With optB88-vdW, we obtain for a (010) slab of Sr₃In₄Ga₂ in #12 (film thickness 9.7 Å) (remark: doubtful: it includes the strain energy of another functional's geometry) a surface energy σ of 0.7 J/m^2.